Simulation summary

* one H2S molecule on free-standing monolayer h-BN with a triangular 16-atom hole (ten B and six N) whose 12 rim atoms are replaced by O, physisorption site on the upper side (defect sides inequivalent after relaxation): r²SCAN+rVV10 height of its centre of mass above the sheet's mid-plane 2.62 Å, lateral distance of its centre of mass from the defect's centre 3.09 Å, angle between the line from the molecule's S to the mean of its H and the normal that points away from the sheet 164 degrees, Bader charge of the molecule 0.00 e, shortest distance from the molecule's H to the sheet's O 2.40 Å, shortest distance from the molecule's S to the sheet's O 3.54 Å